First-principles data

gaseous TiCl(OH)3, name: chlorotrihydroxotitanium by binary-encounter-Bethe (BEB) theory on Hartree-Fock orbitals with an ωB97M-V threshold (remark: not checked against measurements; Hartree-Fock's electronic state may differ from DFT's) -> maximum of the total ionization cross section σ_ion(E) for electron collisions 11.3 Å², electron energy at the ionization cross section maximum 86 eV
amorphous Al₂O₃/amorphous InGaZnO₄ heterostructure, O atom (bonded to 1 H at 0.97 Å, 1 Al at 1.94 Å and 1 Ga at 1.95 Å; bonded to the added H; 0.8 Å into the amorphous InGaZnO4 from the interface) at a Ga vacancy with added 2 H (charge +1; 2.0 Å into the amorphous InGaZnO4 from the interface) in a stack by hybrid DFT (HSE06) (remark: one small model of the interface; includes a wider rearrangement of the stack; a lower structure may be missing) -> ground-state O partial charge from intrinsic atomic orbitals -0.78 e
the aqueous cleavage of the Si-N bond of Si(NHSiH3)2F-NHSiH3 (a cluster model of silicon nitride) by water (helped by F⁻), 3 further explicit waters, etchant at 1 mol/L, associative path by r2SCAN-D4/SMD//B3LYP-D4 (remark: this method missed its lab check; ωB97M-V's Si-N barriers are far below those from measured etch rates) -> effective activation Gibbs energy at 25 °C (maximum rise above the lowest preceding minimum, reactants included) 56.8 kJ/mol, base-10 logarithm of the per-bond Eyring rate in s⁻¹ at 25 °C and an etchant concentration of 1 mol L⁻¹ 2.8
amorphous In-Ga-Zn-O (In:Ga:Zn = 5:1:3), O atom (neighbours In at 2.03 Å (which has 5 O), In at 2.17 Å (5 O), In at 2.36 Å (7 O), In at 2.38 Å (5 O); 1.8 Å from the defect) at an O vacancy holding one H (charge -1; as H on metal; the missing O was bonded to 3 In and 1 Zn; nearest metals In at 1.7 Å, Zn at 2.1 Å, In at 2.5 Å, In at 2.6 Å and In at 3.4 Å) by LAK on r2SCAN geometries (remark: such values missed their lab check; a learned potential made the glass; it may ionize in a larger cell; metals trap two of the electrons, and in HSE06 such forms are almost never as stable as charge +1) -> oxygen-17 quadrupolar coupling C_Q 2.05 MHz, EFG asymmetry parameter η 0.67